Simulation summary

With PBE0-D3(BJ)//ωB97X-D3(BJ), we obtain for the gas-phase DEA pathway from ZrH3(SH) to the fragment anion SH⁻ and its neutral counterpart ZrH3 (remark: not checked against measurements) an E_th (thermochemical, 0 K) of 1.80 eV.